Formula	Case	Theory	Remark	Result
amorphous HfO2 with 6.7 OH per nm², then modified (OH replaced by Br: 1.7 per nm²)	recoil ejection of HfBr from the surface, kick along the outward normal to the group HfBr as a whole, which has 5 Hf-O bonds to the surface and whose Hf lies 2.58 Å below the highest atom, 1.19 nm² cell at 0 K	PBEsol on r²SCAN geometries	not checked against measurements; a learned potential made the glass	rigid separation energy of neutral HfBr from the surface (no atoms relaxed) 20.10 eV
N vacancy near the interface of SiO₂ on the polar faces of GaN	3.9 Å into the GaN from interface 1, the Ga face, (0001), of GaN against SiO2, total charge +1, reaction: the N vacancy + H2 → 2 H on its cations	HISS + transition-state theory with a kT/h prefactor	one path at one site in one model; the H2 is bound to the site; the products have a lower arrangement; not checked against measurements	common logarithm of the zero-point-corrected back-reaction rate in s⁻¹ at 125 °C -15.0; common logarithm of the zero-point-corrected back-reaction rate in s⁻¹ at 400 °C -3.4
single Nb atom on free-standing monolayer 1H-WS₂ with one S of the top layer substituted by O	adsorption site on approach from below	r²SCAN+rVV10	this method missed its lab check	height relative to the layer mid-plane (negative below) -3.02 angstrom
amorphous mixed oxide of indium, gallium and zinc in the atomic proportions 2:3:1	O atom (bonded to 1 In and 2 Ga; 2.69 Å from the defect) at an O vacancy with one H 3.0 Å away (charge -1; as H on metal; the missing O was bonded to 2 Ga and 1 Zn; the metals nearest to the vacant site are Zn at 1.8 Å, In at 2.0 Å, In at 2.5 Å, Ga at 3.3 Å and Ga at 3.5 Å)	r2SCAN	not checked against measurements; a learned potential made the glass; metals trap two of the electrons, and in HSE06 such forms are almost never as stable as charge +1; includes a lasting rearrangement of the glass; without the cell's charged background, about 0.2 eV higher per unit of positive charge; with the core hole its sign may differ	O 1s XPS binding energy shift (initial-state approximation) referenced to the mean of all O sites in the defect-free film 0.56 eV; initial-state O 1s core-level shift (CLS) from the same atom's binding energy in the pristine structure 0.36 eV
rupture of the Si–N linkage of Si(NH₂)₂(OH)–N(SiH₃)₂ (a molecular model of silicon nitride) by H₃PO₄ and H₃O⁺ acting together in water	explicit solvation by 3 extra waters, 1 molar etchant in preassociated form, associative channel	ωB97M-V/C-PCM//B3LYP-D4	this method missed its lab check	ΔG(isolated reactants → H-transfer TS4) at 25 °C -22.8 kJ mol⁻¹; relative Gibbs energy of intermediate 4 (adduct, 25 °C, separated reactants taken as zero) -69.0 kJ mol⁻¹; Gibbs free energy of the fifth transition state (Si–N bond cleavage) relative to the separated reactants at 25 °C -51.3 kJ mol⁻¹; ΔGPC relative to isolated reactants (T = 25 °C) -108.1 kJ mol⁻¹
pristine Ru(0001)	band of the bend of CH bonded to two C and Ru (mixed with the C-C stretch of CH bonded to two C and Ru; the 4th highest in wavenumber of 6 such; 2 modes per cell) at the reacting site after the step RuCp2 → C10H9Ru* + H* (RuCp2 dissociates at a C-H bond of a ring), 1.0 nm² supercell	r²SCAN+rVV10	not checked against measurements; the product may have lower forms	IR intensity per cell with the field normal to the surface 2.7 km/mol
Pd at the Σ13 (431)[-111] symmetric tilt grain boundary in bcc Mo	one solute atom per 1.01 nm²	r2SCAN	not checked against measurements	solute segregation energy at the fracture surface, lowest-energy site of both surfaces, relative to a substitutional site in bulk Mo (negative means attraction to the surface) -1.70 eV
the aqueous cleavage of the Hf-N bond of Hf(OH)3-NHHf(OH)3 (a cluster model of the oxidised surface of a nitride of Hf) by acid hydrolysis with H3O⁺	3 further explicit waters, etchant at 1 mol/L, hydrolysis	ωB97M-V/SMD//B3LYP-D4	this method missed its lab check; the vibrations don't confirm a saddle; the metal has fewer neighbors than in many solids, so may react far more easily than its film; the metal may hold too few waters; ωB97M-V's barriers on metals are below measured ones; forms with a further bridge, which can be much lower, were left out	gas-phase electronic component of the free-energy barrier at 25 °C 85.0 kJ mol⁻¹; implicit-solvent correction to the activation free energy at 25 °C -23.4 kJ mol⁻¹; ZPE correction to the activation free energy at 25 °C -5.7 kJ mol⁻¹; finite-temperature enthalpy correction to the Gibbs free energy barrier (without ZPVE) at 25 °C -0.1 kJ mol⁻¹; entropy term (-TΔS) of the free energy barrier at 25 °C -0.8 kJ mol⁻¹
W-doped Ir(111)/bilayer graphene coincidence interface	solute density one per 0.83 nm², 13:16 coincidence cell, 13.9° rotation, graphene strained by -0.5% and -0.5%	RPBE+D4	not checked against measurements; an idealized interface, with no sites tried inside the graphene	min E_seg vs. substitutional solute in bulk Ir (E_seg < 0: segregation favored) -0.35 eV
amorphous In-Ga-Zn oxide (In:Ga:Zn = 1:1:4)	Zn atom (bonded to 4 O; 3.71 Å from the defect) at an O vacancy (charge 0; the missing O was bonded to 4 Zn; nearest metals Zn at 1.6 Å, Zn at 1.7 Å, Zn at 1.8 Å, Zn at 1.8 Å and Ga at 3.5 Å)	r2SCAN	such values missed their lab check; a learned potential made the glass	zinc-67 quadrupolar coupling C_Q -19.0 MHz; electric field gradient asymmetry parameter 0.88
amorphous In-Ga-Zn oxide (In:Ga:Zn = 1:3:2)	Zn atom (bonded to 4 O; 3.79 Å from the defect) at interstitial H (charge -1; as H on metal; nearest metals Zn at 1.6 Å, Ga at 1.9 Å, Ga at 2.7 Å, Zn at 2.7 Å and Zn at 3.6 Å)	HSE06 on r²SCAN geometries	such values missed their lab check; a learned potential made the glass; usually not the lowest form at this charge	zinc-67 quadrupolar coupling C_Q 7.2 MHz
polar o-ZrO₂ with 12.5% of the cations replaced by Y and 3.12% of the O sites left vacant as compensation	biaxially strained (-2%) (001) film, one Zr₂₈Y₄O₆₂ special quasi-random supercell, monodomain state, direction 1 the long axis and direction 3 the polar axis, with P measured from fluorite	r²SCAN+rVV10	not checked against measurements; a more distorted form of the stress-free polar phase is lower; linear only in small strains	C11 318 GPa; C22 379 GPa; C33 411 GPa; C23 161 GPa; C13 117 GPa; C12 207 GPa
interstitial oxygen in amorphous indium gallium oxide (In:Ga = 1:5)	site hosting a peroxo group at defect charge 0, each O bound to two Ga (2.00, 2.09 Å for one and 1.87, 1.99 Å for the other), Fermi level at the bottom of the conduction band, with respect to 1/2 O₂	r2SCAN	a learned potential made the glass; not checked against measurements, and a related check on crystals missed; one site in one model	E_form, charge state -2 -1.38 eV
amorphous HfO2 on amorphous SiO2	Hf atom (bonded to 6 O at 1.92 to 2.58 Å; 2.2 Å from the defect's centre; 4.7 Å into the amorphous HfO2 from the other interface) at an O vacancy (charge +2; 5.5 Å into the amorphous HfO2 from the interface) in a stack	HSE06 ΔSCF	atoms' shifts narrowly missed their lab check; one small model of the interface; the frozen core made Hf's shifts 21% too large in test molecules	defect-induced shift in the Hf 4f binding energy of the same atom 0.66 eV
a-In-Ga-O (cation ratio In:Ga = 2:1)	In atom (bonded to 5 O and 1 H; to 6 O without the defect; 2.03 Å from the defect) at an O vacancy holding one H (charge -1; as H on metal; the missing O was bonded to 2 In and 2 Ga; nearest metals In at 1.9 Å, Ga at 2.1 Å, In at 2.2 Å, Ga at 2.3 Å and Ga at 3.4 Å)	LAK on r²SCAN geometries	such values missed their lab check, which had only other elements; a learned potential made the glass; it may ionize in a larger cell; metals trap two of the electrons, and in HSE06 such forms are almost never as stable as charge +1; includes a lasting rearrangement of the glass	indium-115 quadrupolar coupling C_Q -285 MHz
(101) face of α-cristobalite (SiO₂) bearing 4.9 single silanols (≡Si–OH) per square nanometre	reaction O-H* + BCl3 + NMe3 → O-BCl2* + NMe3·HCl (first ligand exchange), 1.63 nm² surface cell	HSE06-D3(BJ)//r²SCAN+rVV10	not checked against measurements; other bonds change too	reaction energy with reactants and products at infinite separation -1.38 eV; E(adsorbed products before desorption) − E(separated reactants) -2.67 eV; gaseous product desorption energy 1.29 eV